First-principles data

1. amorphous TiO2 with 4.1 OH/nm² after CpRu(CO)2Et reacts as O-H* + RuCpEt(CO)2 → O-Ru(C5H5)(CO)2* + C2H6, reaction Ru(C5H5)(CO)2* + H2 → RuH(CO)2* + CpH, surface cell area 1.46 nm², p = 10 Pa: transition-state theory on optB88-vdW//r2SCAN+rVV10 (remark: not checked against measurements; one patch of a glass that a learned potential made; with estimated vibrations) log10 of the net turnover frequency in s⁻¹ at 150 °C, neglecting competing reactions -22.1, log10 of the net turnover frequency in s⁻¹ at 250 °C, neglecting competing reactions -17.2, log10 of the net turnover frequency in s⁻¹ at 350 °C, neglecting competing reactions -14.1, log10 of the net turnover frequency in s⁻¹ at 450 °C, neglecting competing reactions -11.5
2. clean Cu(100), reaction Ru(tmm)(CO)3 → Ru(tmm)(CO)2* + CO* (Ru(tmm)(CO)3 = tricarbonyl(trimethylenemethane)ruthenium) at a full inhibitor layer of aniline (bound by aniline → C6H6N* + ½ H2; 3.9 per nm²), surface cell area 1.01 nm², p = 10 Pa: transition-state theory on optB88-vdW//r2SCAN+rVV10 (remark: not checked against measurements; a surface atom is drawn up, over an unknown barrier; from a constrained structure, not a true saddle; with estimated vibrations) E_a(from adsorbed state, 250 °C) in the Arrhenius rate law 2.28 eV, log10(k/s⁻¹) from the adsorbed state at 250 °C -9.2, decadic logarithm of the reverse reaction rate constant, k in s⁻¹, at 250 °C 11.8, log10 of the forward turnover frequency in s⁻¹ at 250 °C, neglecting the reverse reaction -16.2
3. clean W(110), reaction Mo(NMe2)4 → Mo(NMe2)3* + NMe2* (Mo(NMe2)4 = tetrakis(dimethylamido)molybdenum) at a full inhibitor layer of butanethiol (bound by BuSH → C4H9S* + ½ H2; 6.1 per nm²), less one molecule per cell,, surface cell area 1.48 nm², p = 10 Pa: transition-state theory on r2SCAN+rVV10 (remark: not checked against measurements; from a constrained structure, not a true saddle; its electronic state is in doubt; the final products' energy is unknown; the reference layer relaxed to a lower form; with estimated vibrations) log10 of the net turnover frequency in s⁻¹ at 150 °C, neglecting competing reactions -83.5, log10 of the net turnover frequency in s⁻¹ at 250 °C, neglecting competing reactions -68.7, log10 of the net turnover frequency in s⁻¹ at 350 °C, neglecting competing reactions -58.7
4. bare Ru(0001), H2O adsorbed on a full inhibitor layer of butyl(dimethylamino)dimethylsilane (bound by SiMe2(nBu)(NMe2) → SiC8H20N* + ½ H2; 1.9 per nm²), 1.57 nm² cell: rev-vdW-DF2//r2SCAN+rVV10 (remark: r2SCAN+rVV10 missed its lab check on layers' densities and losses) molecular E_ads, negative for exothermic adsorption -0.28 eV
5. wurtzite CoO(0001) with 5.7 bridging OH per nm² (a model of cobalt's native oxide), HfCl4 adsorbed on a full inhibitor layer of butanethiol (bound by BuSH + OH* → C4H9S* + H2O; 5.7 per nm²), less one molecule per cell,, 1.40 nm² cell: transition-state theory on r2SCAN+rVV10 (remark: not checked against measurements; with estimated vibrations) log₁₀ of the Arrhenius prefactor for desorption of the intact molecule, in s⁻¹, at 250 °C 17.9, log10 k_des (k_des in s⁻¹) for desorption of the intact molecule at 150 °C 6.1, log10 k_des (k_des in s⁻¹) for desorption of the intact molecule at 250 °C 8.4, log10 k_des (k_des in s⁻¹) for desorption of the intact molecule at 350 °C 9.9
6. (0001) surface of β-Si3N4 bearing 6.0 Si-H bonds and 6.0 NH groups per square nanometer, tricarbonyl(2,3-dimethylbutadiene)ruthenium adsorbed, A = 1.50 nm² per cell: transition-state theory on ωB97M-V//r2SCAN+rVV10 (remark: not checked against measurements) log10 k_des (k_des in s⁻¹) for desorption of the intact molecule at 150 °C 10.9, log10 k_des (k_des in s⁻¹) for desorption of the intact molecule at 250 °C 12.3
7. clean TiN(100) surface, reaction C7H5O2* → C7H5O* + O* at a full inhibitor layer of benzoic acid (bound by PhCOOH → C7H5O2* + ½ H2; 5.6 per nm²), A = 1.78 nm² per cell: rev-vdW-DF2//r2SCAN+rVV10 (remark: r2SCAN+rVV10 missed its lab check on layers' densities and losses) reaction barrier 2.77 eV
8. Si(100)-(2×1), with one NH2 and one H on each dimer, and every NH2 on the same side of the row, reaction N-H* + MoO2Cl2 → N-MoOCl2(OH)*, 1.18 nm² cell, gas at 10 Pa: transition-state theory on optB88-vdW//r2SCAN+rVV10 (remark: r2SCAN+rVV10 missed its lab check on sticking probabilities; a spin crossing wasn't calculated; other bonds change too; the product can fall back, so it assumes a further step that takes 1 s; the saddle may be that of another motion) log10 of the net turnover frequency in s⁻¹ at 150 °C, neglecting competing reactions -6.8, log10 of the net turnover frequency in s⁻¹ at 250 °C, neglecting competing reactions -5.4, log10 of the net turnover frequency in s⁻¹ at 350 °C, neglecting competing reactions -4.5, log10 of the net turnover frequency in s⁻¹ at 450 °C, neglecting competing reactions -4.4
9. a-HfO2 with an OH site density of 6.7 sites/nm², reaction [C6H6N]* + ZrCl4 → Cl* + [C6H6N]ZrCl3 at a full inhibitor layer of aniline (bound by aniline + OH* → C6H6N* + H2O; 4.2 per nm²), less one molecule per cell,, A = 1.19 nm² per cell: HSE06-D3(BJ)//r2SCAN+rVV10 (remark: not checked against measurements; from a constrained structure, not a true saddle; one patch of a glass that a learned potential made; the constraint may raise the top; the products lie above the transition state) transition-state energy relative to the separated reactants -0.36 eV
10. a-SiO2 with an OH site density of 4.1 sites/nm², (1-ethyl-1,4-cyclohexadiene)(ethylbenzene)ruthenium adsorbed on a full inhibitor layer of trimethoxy(propyl)silane (bound by Si(nPr)(OMe)3 + H* → SiC5H13O2* + CH4O; 2.8 per nm²), A = 1.45 nm² per cell: transition-state theory on rev-vdW-DF2//r2SCAN+rVV10 (remark: not checked against measurements; one patch of a glass that a learned potential made; the slab has a lower form; with estimated vibrations) log10 k_des (k_des in s⁻¹) for desorption of the intact molecule at 150 °C 12.8
11. clean Rh(111), tricarbonyl(trimethylenemethane)ruthenium adsorbed on a full inhibitor layer of (dimethylamino)trimethylsilane (bound by SiMe3(NMe2) → SiC5H14N* + ½ H2; 2.0 per nm²), less one molecule per cell,, surface cell area 0.99 nm², p = 10 Pa: transition-state theory on r2SCAN+rVV10 (remark: not checked against measurements; crowded by its periodic images; r2SCAN+rVV10's magnetism here may be an artefact; the inhibitors move aside, over an unknown barrier; with estimated vibrations) base-10 logarithm of the equilibrium fractional coverage of the intact adsorbate at 250 °C, without reactions 0.0
12. a-InGaZnO4 with an OH site density of 6.9 sites/nm², reaction Ru(dmbd)(CO)3 → Ru(dmbd)(CO)2* + CO (Ru(dmbd)(CO)3 = tricarbonyl(2,3-dimethylbutadiene)ruthenium), A = 1.16 nm² per cell: optB88-vdW//r2SCAN+rVV10 (remark: r2SCAN+rVV10 missed its lab check on barriers; one patch of a glass that a learned potential made; the slab has a lower form) ΔE‡ (from the adsorbed state) 1.42 eV, transition-state energy relative to the separated reactants 0.40 eV
13. clean RuO2(110) surface, reaction Hf(NMe2)4 → C8H23HfN4* + H* (by C-H scission; Hf(NMe2)4 = tetrakis(dimethylamido)hafnium), A = 1.18 nm² per cell: r2SCAN+rVV10 (remark: r2SCAN+rVV10's magnetism here may be an artefact) Bader charge of the reacting Ru atom at the transition state 1.65 e, Bader charge of the reacting C atom at the transition state 0.59 e, Bader charge of the reacting H atom at the transition state -0.12 e
14. H-capped germanium (100)-(2×1) surface, one H on each atom of the dimers, reaction Ge-H* + SnCl4 → Ge-SnCl3* + HCl, surface cell area 1.28 nm², p = 10 Pa: transition-state theory on HSE06-D3(BJ)//r2SCAN+rVV10 (remark: r2SCAN+rVV10 missed its lab check on sticking probabilities; an approximate top, which may be no true saddle) log10(k/s⁻¹) from the adsorbed state at 250 °C 2.3
15. bare Pt(111), reaction Ru(tmm)(CO)3 → C7H5O3Ru* + H* (by C-H scission; Ru(tmm)(CO)3 = tricarbonyl(trimethylenemethane)ruthenium) at a full inhibitor layer of acetic acid (bound by AcOH → C2H3O2* + ½ H2; 7.2 per nm²), 1.67 nm² cell, gas at 10 Pa: transition-state theory on rev-vdW-DF2//r2SCAN+rVV10 (remark: not checked against measurements; a structure isn't fully relaxed; an inhibitor lifts off the surface, over an unknown barrier; from a constrained structure, not a true saddle; includes a rearrangement of the surface; other bonds change too; the final products' energy is unknown; the inhibitors move aside, over an unknown barrier; with estimated vibrations) log10 of the net turnover frequency in s⁻¹ at 150 °C, neglecting competing reactions -44.4, log10 of the net turnover frequency in s⁻¹ at 250 °C, neglecting competing reactions -36.3, log10 of the net turnover frequency in s⁻¹ at 350 °C, neglecting competing reactions -30.8
16. amorphous Al2O3 with 7.2 OH per nm², reaction O-H* + MoO2Cl2 → O-MoO2Cl* + HCl at a full inhibitor layer of pinacolborane (bound by HBpin + H* → BC6H12O2* + H2; 2.7 per nm²), less one molecule per cell,, 1.11 nm² cell: r2SCAN+rVV10 (remark: not checked against measurements; one patch of a glass that a learned potential made; other bonds change too; the slab has a lower form) reaction energy with the products still adsorbed, referenced to the separated reactants -1.59 eV, reaction energy between isolated reactants and isolated products -0.76 eV